DFT results

| Formula | Symmetry | System | Method | Length of lattice vector a [Å] | Lattice parameter c [Å] | Crystallographic density D_x [g/cm³] | Nearest-neighbor distance averaged over all atoms [Å] | Shortest Ru–X distance (X in the first shell) [Å] | First-shell Ru bond distance (max.) [Å] |
|---|---|---|---|---|---|---|---|---|---|
| tetragonal BaCuRuAs₂ | I4̄m2 | +1% biaxial strain in the (001) plane | r²SCAN | 4.137 | 12.58 | 6.968 | 2.642 | 2.436 | 2.436 |